DFT results

Calculations on a neutral Ca-site vacancy in Ni2YCaAs2 (P-3m1) (simulation box of 24 atoms) with mTASK yield a density of states within about 0.4 eV of the Fermi energy of 0.602 states/eV per atom.